amorphous SiO₂ with 4.1 OH/nm², band of the Si-O stretch of OH bonded to Si (mixed with the motion of the slab's own bonds; the 3rd highest in wavenumber of 3 such; one mode per cell) at the reacting site after the step O-H* + HfCl4 → O-HfCl3* + HCl, 1.5 nm² cell
functional: PBEsol
remark: not checked against measurements; one small patch, and a learned potential made the glass; the product may have lower forms; rough, from few k-points
in-plane IR intensity per cell (x + y): 240 km/mol

(0001)-oriented β-Si₃N₄ with 6.0 NH₂ and 6.0 NH surface species per nm², band of the symmetric N-H stretch of hydrogen-bonded NH2 bonded to Si (mixed with the N-H stretch of weakly hydrogen-bonded NH bonded to two Si; one mode per cell) at the reacting site after the step N-H* + N-Hf(NH2)3* → (N)2Hf(NH2)2* + NH3 (earlier: HfCl4 binds at N-H and loses Cl as HCl, then NH3 replaces the grafted group's Cl with NH2, releasing HCl (three times)), 1.5 nm² cell
functional: PBEsol
remark: not checked against measurements; the product may have lower forms
I_IR per cell (E ⊥ surface): 2.6 km/mol

hydroxylated α-Al₂O₃(0001) slab bearing 15.3 bridging OH per square nanometer of surface, band of the O-H stretch of OH bonded to two Al (one mode per cell) at the reacting site after the step O-SiMe3* + TiCl4 → O-TiCl3* + SiMe3Cl (earlier: SiMe3(NMe2) binds at O-H and loses NMe2 as HNMe2), 1.4 nm² cell
functional: r²SCAN+rVV10
remark: not checked against measurements; the product may have lower forms
I_IR per cell (E ⊥ surface): 17 km/mol

amorphous InGaZnO₄ with 6.9 OH/nm², band of the O-H stretch of OH bonded to Ga (one mode per cell) at the reacting site before the step O-GaMe2* + H2O → O-GaMe(OH)* + CH4 (earlier: GaMe3 binds at O-H and loses Me as CH4), 1.2 nm² cell
functional: PBEsol
remark: not checked against measurements; one small patch, and a learned potential made the glass; noisy force constants; rough, from few k-points
in-plane IR intensity per cell (x + y): 16 km/mol

AlN(101̄0) with 1 ML OH atop surface Al and 1 ML H atop surface N (one per site), band of the Al-O stretch of OH bonded to Al (2 modes per cell) at the reacting site after the step O-H* + MoO2Cl2 → O-MoO2Cl* + HCl, 0.9 nm² cell
functional: PBEsol
remark: not checked against measurements; the product may have lower forms
I_IR per cell (E ⊥ surface): 50 km/mol

aminated m-HfO₂(001) carrying 3.8 μ2-NH₂ and 3.8 μ2-OH per nm², band of the bend of OH bonded to two Hf (the lower in wavenumber of 2 such; 3 modes per cell) at the reacting site before the step N-H* + MoO2Cl2 → N-MoO2Cl* + HCl, 1.1 nm² cell
functional: rev-vdW-DF2
remark: not checked against measurements
I_IR per cell (E ⊥ surface): 40 km/mol

iridium(111) carrying a quarter monolayer of oxygen in fcc hollows, (2×2), band of the bend of CH bonded to two C and Ru (mixed with the bend of CH bonded to two C and Ir; the 3rd highest in wavenumber of 6 such; 3 modes per cell) at the reacting site after the step RuCp2 → Ru(C5H5)* + C5H5*, 1.0 nm² cell
functional: PBEsol
remark: not checked against measurements; the product may have lower forms
I_IR per cell (E ⊥ surface): 0.5 km/mol

bare (110) facet of GaAs, band of the Ga-N stretch of N bonded to two C and Ga (mixed with the motion of the slab's own bonds; skeletal bend at N bonded to two C and Ga; the lower in wavenumber of 2 such; one mode per cell) at the reacting site after the step SiMe3(NMe2) → SiMe3* + NMe2*, 1.4 nm² cell
functional: PBEsol
remark: not checked against measurements; the product may have lower forms
I_IR per cell (E ⊥ surface): 0.8 km/mol

bare Ru(0001), band of the symmetric C-H stretch of CH3 bonded to Ga (2 modes per cell) at the reacting site after the step GaMe3 → GaMe2* + Me*, 1.0 nm² cell
functional: rev-vdW-DF2
remark: not checked against measurements; the product may have lower forms
I_IR per cell (E ⊥ surface): 12 km/mol

clean Si₀.₂₅Ge₀.₇₅(001)(2×1), band of the wag of PH2 bonded to Si (one mode per cell) at the reacting site after the step PH3(g) → PH2* + H* (at the two atoms of one dimer (bare Si and bare Si)), 2.5 nm² cell
functional: r²SCAN+rVV10
remark: not checked against measurements; the product may have lower forms
I_IR per cell (E ⊥ surface): 1.3 km/mol

Si(100)-(2×1), with one H on each dimer atom, band of the Si-H stretch of SiH bonded to three Si (the lower in wavenumber of 2 such; 3 modes per cell) at the reacting site after the step Si-H* + Hf(MeCp)2Me(OMe) → Si-Hf(MeCp)2(OMe)* + CH4, 1.2 nm² cell
functional: rev-vdW-DF2
remark: not checked against measurements; the product may have lower forms
I_IR per cell (E ⊥ surface): 37 km/mol

clean Mo(110) surface, band of the antisymmetric deformation of CH3 bonded to three Mo (mixed with the umbrella of CH3 bonded to three Mo; the lower in wavenumber of 2 such; one mode per cell) at the reacting site after the step InMe3 → InMe2* + Me*, 1.1 nm² cell
functional: rev-vdW-DF2
remark: not checked against measurements; the product may have lower forms
I_IR per cell (E ⊥ surface): 2.5 km/mol

clean Rh(111) surface, band of the symmetric Ru-C stretch of CH bonded to two C and Ru (one mode per cell) at the reacting site after the step RuCp2 → Ru(C5H5)* + C5H5*, 1.0 nm² cell
functional: r²SCAN+rVV10
remark: not checked against measurements; the product may have lower forms
I_IR per cell (E ⊥ surface): 0.8 km/mol

bare W(110), band of the rock of CH3 bonded to Si and W (mixed with the rock of CH3 bonded to Si; the higher in wavenumber of 2 such; one mode per cell) at the reacting site after the step SiMe3(NMe2) → SiMe3* + NMe2*, 1.1 nm² cell
functional: rev-vdW-DF2
remark: not checked against measurements; the product may have lower forms
I_IR per cell (E ⊥ surface): 20 km/mol

bare (101̄0) facet of GaN, band of the antisymmetric Ga-N stretch of N bonded to three Ga and Hf (the 3rd highest in wavenumber of 3 such; one mode per cell) at the reacting site after the step HfCl4 → HfCl3* + Cl*, 1.0 nm² cell
functional: rev-vdW-DF2
remark: not checked against measurements; the product may have lower forms; less sure, as it couples to atoms that were held
I_IR per cell (E ⊥ surface): 5.7 km/mol

Ge(100)-(2×1)-H phase with all dimers doubly occupied as H–Ge–Ge–H, band of the C-C stretch of CH3 bonded to C (mixed with the rock of CH3 bonded to C; one mode per cell) at the reacting site after the step Ge-H* + Hf(NEtMe)4 → Ge-NEtMe* + HfH(NEtMe)3, 1.3 nm² cell
functional: rev-vdW-DF2
remark: not checked against measurements; the product may have lower forms
I_IR per cell (E ⊥ surface): 0.3 km/mol